DFT results

- Bi12GeO20(100) with a trigonal SiO2(01-11) overlayer: r²SCAN+rVV10 with HSE06 band edges Ev(SiO2) - Ev(Bi12GeO20) -1.37 eV, Ec(SiO2) - Ec(Bi12GeO20) 3.12 eV